Simulation summary

Crystal & Symmetry & System & Functional & Remark & Result \\
\hline
TiPt2Si6 & P-3m1 & - & HSE12s & - & DOS near EF (about ±0.2 eV) 0.334 states/eV per atom \\
Pt-Ni compound Pt4Ni5 & #12 & spins alternating (010) planes & GGA-PBEsol & doubtful: the run may have ended in a false, metastable or unconverged electronic or spin state & atomic volume 12.6 Å3/atom \\
Pb3S2Se & #194 & - & r²SCAN & - & ΔHf -0.57 eV per atom \\
C6H6BrNO & #4 & - & HISS+SOC & - & theoretical Eg^dir 5.179 eV \\
C4H3BrN2 & #14 & - & PET-MAD-S 1.6+D3(BJ) (machine-learned potential) & without LO-TO splitting & maximum zone-center phonon frequency (no LO-TO splitting) 3151 cm-1 \\
Ba2CaMgCd2P2As2 & #8 & - & MN12-SX & - & theoretical bandgap energy 1.33 eV \\
double perovskite Ca2LaNbO6 & - & -0.5% uniaxial strain along [001] & r²SCAN & - & mh* (harmonic average over directions) 3.093 m_0; energy difference ΔE with respect to the unstrained lattice 0.172 meV atom⁻¹; uniaxial normal stress (compression negative) -0.642 GPa \\
strontium orthogermanate & #14 & - & r²SCAN & - & ΔHf -2.78 eV per atom \\
Ta-Au compound TaAu3 & #187 & - & PET-OMat-S (machine-learned potential) & - & incompressibility 148 GPa \\
beryllium zinc selenide Be2ZnSe3 & #9 & - & LDA & - & theoretical bandgap energy 2.53 eV \\
V-Pd-Au compound VPd2Au & #63 & - & GGA-PBEsol & not the ground state & ΔHf -0.18 eV per atom \\
α-Ta2C & P-3m1 & +1.5% biaxial strain in the (11-20) plane & GGA-PBEsol & - & DOS near EF (about ±0.2 eV) 0.241 states/eV per atom; energy difference ΔE with respect to the unstrained lattice 9.867 meV atom⁻¹; average in-plane stress (tensile positive) 7.832 GPa \\